Calculated properties

Compound  Space group  Case  Method  Remark  Surface energy [J/m^2]
Hf2VC3  I4/mmm, No. 139  (110) surface plane, 9.0 Å thick film  DFT (r2SCAN)  -  1.39
Ni2AlP  P21/c, No. 14  (001) surface plane, 7.8 Å thick film  DFT (PBEsol)  -  2.15
Rb2AsOF5  I4mm  (100) surface, 5.9 Å film  r2SCAN+D3(BJ)  -  0.25
PtAuAg2  R-3m, No. 166  (11-20) surface plane, 4.2 Å thick film  PET-OMat-S (machine-learned potential)  -  1.17
CsAcS2  R3m, No. 160  (11-20) surface plane, 8.8 Å thick film  DFT (r2SCAN)  -  0.58
Ag2TeI4  I4/m  (100) surface, 12.0 Å film  hybrid DFT (HSE06)  -  0.16
Pt2Pd2Ni5  C2/m  (100) surface, 10.4 Å film  AM05  doubtful: it includes the strain energy of another functional's geometry  2.48
Pt2AuAg8  C2/m, No. 12  (001) surface plane, 18.3 Å thick film  optB88-vdW  doubtful: it includes the strain energy of another functional's geometry  1.48
Sc3Ir2Co  P-3m1  (10-10) surface, 7.7 Å film  hybrid DFT (HSE06)  doubtful: it includes the strain energy of another functional's geometry  2.17
Cu2CdIn2Se5  Cm, No. 8  (010) surface plane, 4.1 Å thick film  HSE12  doubtful: it includes the strain energy of another functional's geometry  0.29
ScGe3  Cmcm  (001) surface, 7.6 Å film  hybrid DFT (HSE06)  doubtful: it includes the strain energy of another functional's geometry  1.02
SrAu2ZnSn  I-4m2, No. 119  (100) surface plane, 8.8 Å thick film  hybrid DFT (HSE06)  doubtful: it includes the strain energy of another functional's geometry  0.76
MgPb2SSe2  Imm2, No. 44  (010) surface plane, 8.8 Å thick film  DFT (PBEsol)  -  0.29
tetragonal cesium strontium chloride  -  (100) surface plane, 15.5 Å thick film  hybrid DFT (HSE06)  -  0.23
USb  Pm-3m  (110) surface, 10.4 Å film  rVV10  -  0.95
CrNbCN  R3m  (11-20) surface, 7.6 Å film  DFT (PBEsol)  -  2.70
MoRu2Co  P-6m2, No. 187  (11-20) surface plane, 5.4 Å thick film  hybrid DFT (HSE06)  doubtful: it includes the strain energy of another functional's geometry  2.28
YbRu2Ge2  I4/mmm, No. 139  (100) surface plane, 10.5 Å thick film  MACE-MPA-0 (machine-learned potential)  -  1.64
TiTaMnIr  F-43m, No. 216  (110) surface plane, 8.7 Å thick film  SevenNet-l3i5 (machine-learned potential)  -  1.65
Cu3GeO4  Pmn21, No. 31  (110) surface plane, 8.3 Å thick film  MACE-MPA-0 (machine-learned potential)  -  0.42
V2ZnN  P63/mmc  (10-10) surface, 12.4 Å film  DFT (PBEsol)  -  2.71
ZrTiPd  I4mm, No. 107  (100) surface plane, 7.9 Å thick film  EAM (force field)  -  1.65
Co2Pd2Ni3  Imm2  (100) surface, 6.4 Å film  DFT (LDA)  doubtful: it includes the strain energy of another functional's geometry  2.78
TaNb4Ge3  I4/mcm, No. 140  (100) surface plane, 10.1 Å thick film  PET-OMAD-S (machine-learned potential)  -  2.40